According to HSE06+D3(BJ), a sheet of WSTe [Imm2] (1 layer) has an E_vac − E_CBM of 3.62 eV.
At the HSE level, the (11-20) surface of Sn5STe4 [R-3m] (8.8 Å film) shows an E_vac − E_CBM of 3.74 eV.
At the r²SCAN level, the (001) facet of zirconium fluoride [P2₁/c] (11.5 Å slab) shows an E_vac − E_CBM of 4.98 eV.
According to GGA-PBEsol, the (100) facet of Ca1 Ge1 Mg1 [P4/nmm] (13.1 Å slab) has an E_vac − E_CBM of 3.19 eV.
According to HLE17, the (110) facet of As1 Rh1 Zr1 [F-43m] (8.5 Å slab) has an E_vac − E_CBM of 4.15 eV.
According to mBEEF, the (001) facet of ordered Mg₀.₅Zn₀.₅S [Pnma] (13.7 Å slab) has an E_vac − E_CBM of 3.17 eV.
According to HSE, a 2D sheet of Bi2 S3 Sb2 Te3 has an E_vac − E_CBM of 4.86 eV.
At the HISS level, S incorporated on the Se sublattice (3-fold site) in a sheet of hafnium triselenide (on 1 of 48 sublattice sites) shows an E_vac − E_CBM of 4.54 eV.
According to r²SCAN, the (100) facet of Cd1 Hg4 Se3 Te2 [Imm2] (8.9 Å slab) has an E_vac − E_CBM of 4.56 eV.
At the HSE level, the (100) facet of Ag1 F6 Fe1 K1 [C2] (8.8 Å slab) shows an E_vac − E_CBM of 6.51 eV.
At the GGA-PBEsol level, the (100) facet of aluminium arsenate [Cmmm] (6.0 Å slab) shows an E_vac − E_CBM of 7.89 eV.
At the GGA-PBEsol level, the (100) surface of CdZn4O5 [I-4] (3.7 Å film) shows an E_vac − E_CBM of 5.01 eV.
According to HISS, the (001) facet of Cu1 Na1 Te3 Zr1 [Pnma] (10.8 Å slab) has an E_vac − E_CBM of 4.05 eV.
According to r²SCAN, the (11-20) facet of In1 S2 Sc1 [P6₃/mmc] (9.2 Å slab) has an E_vac − E_CBM of 3.02 eV.
At the TM level, the (100) surface of KAgSe [P4/nmm] (4.4 Å film) shows an E_vac − E_CBM of 1.95 eV.
According to r²SCAN+rVV10, the (110) facet of O7 Sc2 Zr2 [C2/m] (5.3 Å slab) has an E_vac − E_CBM of 2.79 eV.
According to HSE, the (010) facet of Cd3 S1 Se1 Te1 [Cc] (11.3 Å slab) has an E_vac − E_CBM of 4.06 eV.
At the rev-vdW-DF2 level, a 2D sheet of lead monoxide [Pnma] (number of layers: 1) shows an E_vac − E_CBM of 2.55 eV.
According to r²SCAN, the (100) surface of Pd2SeS3 [P21] (17.3 Å film) has an E_vac − E_CBM of 4.63 eV.
At the r²SCAN level, the (10-11) surface of SrMg2As2 [P-3m1] (16.9 Å film) shows an E_vac − E_CBM of 2.13 eV.
According to HSEsol, the (010) facet of In1 Sb3 Se6 [P2₁/m] (8.2 Å slab) has an E_vac − E_CBM of 3.98 eV.
At the OFR2 level, the (100) facet of ordered Zr₀.₅Ti₀.₅O₂ [P-42₁m] (11.8 Å slab) shows an E_vac − E_CBM of 4.48 eV.
According to LDA, the (100) facet of Cd3 S4 Se2 Zn3 [C2] (6.0 Å slab) has an E_vac − E_CBM of 4.12 eV.
According to HSE, the (110) facet of Cu1 Mg1 P1 [F-43m] (10.2 Å slab) has an E_vac − E_CBM of 3.13 eV.
According to HSEsol, the (110) facet of Au1 Ba1 Sc1 Te3 [Cmcm] (12.5 Å slab) (remark: doubtful: the cells may differ in a second way, such as a distortion that only some of them made, so their differences needn't come from the stated change) has an E_vac − E_CBM of 3.70 eV.
According to HSE, the (100) facet of Ag1 Cl2 Cs1 [P4/nmm] (12.4 Å slab) has an E_vac − E_CBM of 2.41 eV.
According to rSCAN, the (001) facet of lanthanum diarsenide [P2₁/c] (20.3 Å slab) has an E_vac − E_CBM of 3.37 eV.
According to rMGGAC, a (010) film of TlF (about 9 Å thick) has an E_vac − E_CBM of 2.53 eV.
At the r²SCAN+SOC level, the (001) surface of AgNO3 [P21212] (20.4 Å film) shows an E_vac − E_CBM of 4.26 eV.
According to GGA-PBEsol, a neutral Zr vacancy in a sheet of Zr2TiS6 (27-atom cell) (remark: doubtful) has an E_vac − E_CBM of 5.47 eV.
According to mBEEF, the (001) surface of LiInSi2O6 [C2/c] (5.1 Å film) has an E_vac − E_CBM of 4.64 eV.
According to HSE, a 2D sheet of Ge1 O6 Pd2 has an E_vac − E_CBM of 5.93 eV.